Relaxed structures from a DFT study of an O vacancy near the interface of Al2O3 on Si(001)

They can include metastable forms and reference structures, such as a clean host or a free molecule. Learned potentials proposed many of the starting structures, and made any amorphous part.

A reaction's end (Al54H6O92Si104), relaxed in HSE06:
256
Lattice="10.8885 0 0 0 10.8885 0 0.0498 0.3116 31.9149" pbc="T T T"
O 1.454 4.241 0.057
O 4.038 7.083 0.118
Si 0.238 5.284 0.541
Si 5.112 5.917 0.539
Si 6.007 10.418 0.512
Si 8.369 2.57 0.559
Si 10.696 0.438 0.689
Si 2.562 3.182 0.703
Si 3.042 8.242 0.714
Si 7.74 8.758 0.652
Si 6.877 1.322 1.848
Si 1.392 6.947 1.811
Si 6.813 6.964 1.841
Si 9.572 4.149 1.884
Si 9.503 9.687 1.886
Si 1.436 1.542 1.963
Si 4.117 4.328 1.978
Si 4.314 9.661 2.002
Si 5.53 2.828 3.145
Si 2.853 0.146 3.228
Si 8.215 5.58 3.159
Si 0.048 8.305 3.168
Si 8.225 0.125 3.345
Si 0.019 2.844 3.326
Si 2.724 5.647 3.306
Si 5.554 8.255 3.368
Si 6.875 4.2 4.535
Si 9.577 6.943 4.548
Si 1.438 9.659 4.541
Si 4.175 1.525 4.584
Si 1.405 4.232 4.632
Si 9.585 1.482 4.68
Si 4.126 6.94 4.666
Si 6.904 9.625 4.69
Si 2.796 2.861 5.949
Si 5.516 5.543 5.936
Si 0.098 0.108 5.952
Si 5.518 0.144 5.96
Si 8.215 2.875 5.966
Si 0.046 5.6 5.95
Si 2.773 8.322 5.965
Si 8.271 8.268 5.995
Si 1.447 1.48 7.309
Si 6.875 1.495 7.329
Si 4.162 4.205 7.306
Si 9.593 4.227 7.312
Si 1.428 6.944 7.316
Si 6.88 6.903 7.312
Si 9.638 9.644 7.321
Si 4.154 9.668 7.31
Si 2.807 0.124 8.67
Si 8.267 0.123 8.659
Si 0.07 2.846 8.653
Si 5.509 2.856 8.671
Si 2.807 5.57 8.654
Si 8.248 5.57 8.679
Si 0.092 8.3 8.684
Si 5.52 8.289 8.652
Si 4.154 1.49 10.016
Si 9.612 1.483 10.04
Si 1.439 4.205 10.005
Si 6.895 4.198 10.017
Si 4.177 6.918 10.022
Si 9.613 6.947 10.022
Si 1.462 9.646 10.034
Si 6.908 9.639 10.007
Si 5.567 0.155 11.327
Si 0.106 0.118 11.385
Si 2.775 2.826 11.367
Si 8.229 2.842 11.392
Si 0.088 5.582 11.352
Si 5.578 5.576 11.373
Si 2.806 8.261 11.379
Si 8.258 8.283 11.396
Si 4.207 4.168 12.644
Si 4.223 9.659 12.622
Si 9.588 4.253 12.693
Si 9.637 9.646 12.738
Si 1.42 1.489 12.777
Si 6.884 1.476 12.777
Si 1.44 6.897 12.755
Si 6.949 6.897 12.789
Si 2.882 5.49 13.992
Si 5.581 8.357 14.003
Si 2.878 10.961 14
Si 8.308 0.14 14.103
Si 5.486 2.854 14.109
Si 10.871 2.901 14.067
Si 0.044 8.243 14.119
Si 8.306 5.519 14.206
Si 4.213 6.953 15.244
Si 1.517 4.125 15.347
Si 1.485 9.638 15.331
Si 7.003 9.613 15.425
Si 4.152 1.436 15.457
Si 9.511 1.603 15.534
Si 6.85 4.152 15.537
Si 9.655 6.896 15.633
Si 0.51 0.564 16.388
Si 2.224 2.22 16.588
Si 5.76 5.912 16.64
Si 2.702 8.091 16.594
Si 5.754 0.229 16.674
Si 0.561 5.749 16.706
Si 8.061 8.108 16.953
Si 7.876 2.617 17.081
O 1.599 6.967 17.095
O 6.896 6.967 17.23
O 6.828 1.273 17.571
H 5.119 10.347 17.747
H 0.198 0.258 17.814
H 5.015 5.381 17.797
O 3.551 8.634 17.828
O 0.436 5.027 18.169
O 2.177 2.318 18.255
O 8.562 8.806 18.312
O 8.192 3.255 18.506
H 5.051 0.806 19.303
Al 1.58 0.86 19.33
Al 0.988 3.639 19.27
O 1.488 10.037 19.319
Al 6.925 0.911 19.478
Al 3.663 8.284 19.501
O 8.705 0.624 19.668
O 0.289 2.052 19.696
O 2.415 4.662 19.685
Al 1.093 6.065 19.75
O 5.35 7.591 19.701
O 5.337 4.708 19.879
O 7.873 5.585 19.895
Al 8.61 9.635 19.885
O 2.185 7.482 20.041
Al 6.211 6.138 20.12
O 10.637 7.239 20.084
Al 7.635 3.76 20.206
O 6.828 10.117 20.151
O 6.586 2.316 20.434
Al 0.808 8.796 20.375
O 0.11 4.736 20.514
Al 3.842 4.43 20.642
Al 4.331 0.3 20.659
O 2.746 1.066 20.663
Al 9.79 1.586 20.67
Al 9.109 6.585 20.729
O 4.234 9.462 20.706
O 10.125 9.655 20.81
Al 5.966 8.774 20.951
O 8.055 8.107 21.07
O 9.067 3.125 21.227
O 4.078 3.028 21.699
O 6.127 6.586 21.862
O 5.233 0.745 22.088
O 10.559 0.934 22.102
Al 2.63 2.051 22.11
O 6.915 4.061 22.119
O 3.414 5.534 22.06
O 1.331 9.235 22.148
Al 5.828 2.521 22.157
Al 10.494 4.391 22.165
O 1.427 3.326 22.274
O 9.08 5.672 22.275
Al 10.581 10.034 22.532
O 6.189 9.173 22.727
Al 4.668 6.484 22.81
Al 8.161 8.439 22.872
O 7.371 1.689 23.019
Al 8.323 3.144 23.021
Al 2.156 4.738 23.021
Al 6.665 10.96 23.017
Al 7.22 5.579 23.137
O 0.702 5.68 23.058
O 9.956 8.325 23.202
O 3.963 7.975 23.301
O 8.319 10.205 23.283
O 2.039 1.062 23.415
Al 2.403 8.783 23.426
O 10.064 3.16 23.526
Al 0.272 1.712 23.677
O 5.277 2.748 24.027
Al 10.867 7.021 23.973
O 7.629 7.169 23.982
O 5.459 5.579 24.06
Al 4.954 9.206 24.294
O 10.672 10.838 24.298
O 2.938 4.107 24.449
O 7.946 4.368 24.354
O 1.44 7.879 24.611
O 3.202 9.865 24.626
O 5.757 10.822 24.6
Al 4.705 4.211 24.746
Al 9.069 10.461 24.88
Al 2.152 0.469 25.131
Al 5.071 1.431 25.135
O 10.249 6.163 25.384
O 0.985 2.024 25.451
Al 8.859 5.084 25.626
O 3.437 1.596 25.733
Al 7.358 7.684 25.667
O 5.67 8.298 25.669
O 8.52 9.034 25.746
Al 2.284 3.158 25.904
O 8.513 0.588 26.229
Al 1.938 8.408 26.26
O 4.451 4.344 26.519
O 7.709 6.119 26.473
O 1.445 10.199 26.451
O 5.854 2.021 26.614
O 1.83 4.914 26.591
O 9.851 4.241 26.847
O 3.428 7.444 26.789
Al 0.257 5.733 26.948
Al 3.371 5.708 27.106
Al 7.33 1.369 27.225
O 0.752 7.506 27.228
Al 5.166 8.121 27.446
Al 8.199 9.757 27.4
Al 4.699 2.866 27.715
O 7.21 8.296 27.717
Al 0.397 10.871 27.746
O 2.722 2.899 27.775
Al 9.658 2.985 28.022
O 9.923 9.731 27.969
O 7.95 2.652 28.204
Al 7.592 6.597 28.198
O 5.621 6.54 28.272
O 7.03 10.889 28.262
O 10.593 1.52 28.361
O 4.659 9.431 28.407
Al 10.604 8.142 28.522
O 9.4 6.902 28.585
O 0.493 5.228 28.711
O 4.405 1.355 28.815
Al 1.885 4.199 28.904
O 3.296 5.282 28.883
O 1.78 10.946 28.94
Al 2.679 1.548 28.981
O 5.585 3.777 28.982
Al 5.43 10.753 29.154
O 7.941 5.224 29.309
Al 4.987 5.4 29.436
Al 7.269 3.64 29.556
Al 9.791 5.411 29.647
O 9.889 3.515 29.707
O 1.622 2.696 29.918
O 0.544 8.595 29.907
Al 10.832 2.07 30.196
Al 1.397 9.944 30.387
O 5.697 10.911 30.866
O 0.397 0.431 31.046
O 5.533 5.559 31.042
O 7.532 3.163 31.175
O 10.288 6.005 31.193
H 8.21 8.696 31.184
H 3.417 2.869 31.532
O 2.618 9.601 31.503
O 9.783 1.976 31.892

A reaction's end (Al54H4O92Si104), relaxed in HSE06:
254
Lattice="10.8885 0 0 0 10.8885 0 0.0498 0.3116 31.9149" pbc="T T T"
O 1.403 4.209 0.084
O 4.002 7.071 0.137
Si 0.201 5.271 0.549
Si 5.982 10.403 0.535
Si 8.345 2.565 0.569
Si 5.082 5.909 0.56
Si 10.666 0.438 0.698
Si 2.523 3.162 0.722
Si 7.71 8.743 0.675
Si 3.014 8.224 0.757
Si 1.354 6.929 1.831
Si 6.849 1.314 1.859
Si 9.533 4.146 1.898
Si 6.777 6.954 1.867
Si 9.472 9.682 1.899
Si 1.402 1.527 1.986
Si 4.083 4.313 1.989
Si 4.289 9.649 2.03
Si 2.817 0.129 3.249
Si 5.494 2.815 3.16
Si 8.176 5.568 3.181
Si 0.011 8.294 3.184
Si 10.868 2.834 3.339
Si 2.688 5.628 3.322
Si 8.188 0.115 3.363
Si 5.522 8.243 3.397
Si 4.137 1.512 4.602
Si 6.833 4.188 4.554
Si 9.538 6.933 4.567
Si 1.398 9.645 4.561
Si 9.546 1.475 4.697
Si 1.365 4.219 4.651
Si 4.085 6.927 4.684
Si 6.867 9.617 4.716
Si 0.056 0.097 5.97
Si 5.472 0.132 5.984
Si 2.754 2.846 5.967
Si 8.172 2.863 5.984
Si 5.474 5.53 5.955
Si 10.892 5.587 5.97
Si 2.73 8.308 5.983
Si 8.231 8.255 6.016
Si 1.404 1.468 7.33
Si 6.831 1.484 7.347
Si 4.118 4.191 7.323
Si 9.547 4.215 7.333
Si 1.383 6.933 7.335
Si 6.835 6.891 7.333
Si 9.596 9.633 7.34
Si 4.101 9.655 7.334
Si 2.75 0.109 8.7
Si 8.22 0.11 8.675
Si 0.022 2.83 8.672
Si 5.463 2.844 8.689
Si 2.763 5.557 8.668
Si 8.2 5.557 8.704
Si 0.046 8.288 8.705
Si 5.472 8.277 8.671
Si 4.113 1.473 10.032
Si 1.392 4.195 10.015
Si 6.845 4.183 10.043
Si 4.128 6.904 10.039
Si 9.564 6.94 10.044
Si 6.857 9.632 10.024
Si 9.561 1.465 10.06
Si 1.393 9.639 10.072
Si 5.523 0.144 11.356
Si 2.726 2.811 11.368
Si 8.175 2.813 11.413
Si 0.04 5.569 11.366
Si 5.529 5.566 11.396
Si 2.758 8.252 11.39
Si 8.206 8.281 11.414
Si 0.02 10.988 11.438
Si 4.176 9.638 12.638
Si 4.158 4.142 12.651
Si 9.54 4.226 12.696
Si 1.378 1.476 12.78
Si 6.843 1.455 12.823
Si 1.386 6.897 12.762
Si 6.903 6.899 12.804
Si 9.523 9.643 12.817
Si 2.83 5.478 13.977
Si 5.546 8.36 14.032
Si 2.838 10.96 13.999
Si 5.42 2.821 14.124
Si 10.835 2.885 14.068
Si 10.867 8.231 14.134
Si 8.272 5.515 14.196
Si 8.166 10.986 14.245
Si 4.17 6.93 15.216
Si 1.464 4.141 15.336
Si 1.427 9.64 15.313
Si 4.153 1.356 15.477
Si 6.778 4.19 15.503
Si 9.498 1.6 15.555
Si 9.606 6.871 15.649
Si 6.753 9.639 15.614
Si 0.519 0.582 16.425
Si 2.239 2.242 16.507
Si 2.677 8.095 16.536
Si 0.554 5.755 16.741
Si 5.7 5.925 16.657
Si 8.001 8.093 16.942
Si 7.797 2.628 16.966
O 1.58 6.992 17.126
Si 5.456 11.05 17.084
O 6.849 6.934 17.322
O 6.907 1.223 17.384
O 3.58 8.709 17.697
H 4.92 5.38 17.785
H 0.346 0.279 17.89
O 2.25 2.373 18.184
O 0.538 5.015 18.218
O 8.685 8.737 18.26
O 7.904 3.046 18.556
Al 7.328 1.105 19.185
Al 1.835 0.898 19.313
Al 1.214 3.625 19.269
Al 3.451 8.798 19.408
O 1.861 10.015 19.44
O 9.01 0.647 19.487
O 2.621 4.709 19.646
Al 1.251 6.082 19.721
O 5.321 7.722 19.745
O 0.53 2.043 19.8
O 7.926 5.648 19.789
Al 8.763 9.676 19.766
O 5.588 4.701 19.874
O 7.018 10.297 19.872
Al 6.283 6.313 20.026
O 2.273 7.57 20.017
Al 7.392 3.868 20.136
O 10.743 7.206 20.079
O 6.145 1.938 20.208
Al 0.897 8.77 20.406
O 4.45 9.908 20.387
Al 4.789 0.738 20.477
O 3.104 1.323 20.475
Al 9.927 1.625 20.62
Al 4.028 4.517 20.642
O 0.37 4.677 20.58
Al 9.127 6.689 20.599
Al 6.017 9.069 20.65
O 10.278 9.708 20.75
O 8.173 8.197 20.927
O 8.86 3 20.999
O 4.225 3.199 21.801
O 6.237 6.518 21.815
O 6.914 3.997 22.031
O 3.493 5.637 22.032
O 10.546 0.962 22.147
Al 2.994 1.917 22.145
Al 10.52 4.666 22.141
O 9.092 5.745 22.143
O 1.408 9.195 22.15
O 5.068 0.868 22.263
Al 5.817 2.559 22.379
O 1.692 3.164 22.419
O 6.37 9.291 22.401
Al 10.685 10.044 22.547
Al 8.387 3.121 22.823
Al 4.778 6.593 22.759
Al 8.137 8.526 22.752
O 7.36 1.691 22.967
Al 2.279 4.731 22.983
O 0.804 5.708 23.048
Al 7.265 5.605 23.062
O 9.969 8.324 23.115
Al 6.66 10.949 23.052
O 10.133 3.3 23.225
O 2.136 0.89 23.288
O 4.083 8.108 23.294
Al 0.544 2.016 23.359
O 8.339 10.231 23.41
Al 2.432 8.758 23.455
O 7.639 7.236 23.898
O 5.517 5.624 24.023
Al 10.893 7.057 23.952
O 5.33 2.785 24.163
O 8.031 4.378 24.219
O 10.876 10.629 24.333
O 3.016 4.219 24.486
Al 4.816 9.219 24.548
O 1.469 7.833 24.606
O 5.675 10.781 24.6
Al 4.769 4.298 24.801
O 3.09 9.737 24.844
Al 9.223 10.389 24.933
Al 1.886 0.431 25.048
Al 4.971 1.401 25.168
O 0.958 2.149 25.185
O 10.263 6.151 25.334
O 3.308 1.542 25.635
Al 8.874 5.067 25.57
Al 7.408 7.678 25.6
O 5.716 8.284 25.723
Al 2.297 3.15 25.833
O 8.595 8.978 25.813
O 8.55 0.546 26.234
Al 1.976 8.471 26.24
O 7.717 6.111 26.416
O 1.361 10.24 26.521
O 5.793 1.931 26.644
O 4.51 4.366 26.559
O 1.842 4.887 26.632
O 9.849 4.217 26.796
O 3.455 7.45 26.788
Al 0.261 5.75 26.927
Al 3.394 5.719 27.118
Al 7.329 1.329 27.198
O 0.775 7.521 27.196
Al 8.206 9.719 27.445
Al 5.222 8.101 27.513
O 2.742 2.856 27.721
Al 4.709 2.861 27.753
O 7.207 8.276 27.784
Al 0.37 10.836 27.853
Al 9.645 2.977 27.994
O 9.9 9.708 28.061
O 7.933 2.644 28.153
Al 7.606 6.569 28.167
O 5.63 6.5 28.277
O 7.033 10.874 28.269
O 10.591 1.521 28.352
O 4.664 9.432 28.413
O 9.425 6.868 28.53
Al 10.63 8.112 28.519
O 0.477 5.217 28.685
Al 1.881 4.189 28.806
O 4.4 1.354 28.851
O 3.303 5.258 28.881
Al 2.673 1.542 28.979
O 5.599 3.759 29.009
O 1.781 10.94 28.996
Al 5.43 10.753 29.174
O 7.947 5.21 29.283
Al 7.292 3.619 29.547
Al 4.989 5.376 29.458
Al 9.792 5.397 29.632
O 9.857 3.504 29.683
O 1.607 2.715 29.865
O 0.584 8.572 29.895
Al 10.826 2.084 30.198
Al 1.389 9.933 30.429
O 5.688 10.894 30.884
O 0.371 0.431 31.051
O 5.522 5.563 31.061
O 7.525 3.152 31.171
O 10.273 5.991 31.181
H 8.175 8.678 31.206
H 3.358 2.838 31.543
O 2.588 9.602 31.564
O 9.771 1.988 31.896
